DFT results

Tl3Ga5O12 (P2_1) by DFT-r2SCAN -> shear modulus of elasticity 46 GPa, Young's modulus 119 GPa
MgZnP4 (P2_1/c) by DFT-r2SCAN -> shear modulus of elasticity 33 GPa, Young's modulus 85 GPa
BaZr2IrTe6 (C2/m) by DFT-r2SCAN -> shear modulus of elasticity 14 GPa, Young's modulus 37 GPa
Pt8Pb (P-31m) by DFT-r2SCAN -> shear modulus of elasticity 37 GPa, Young's modulus 106 GPa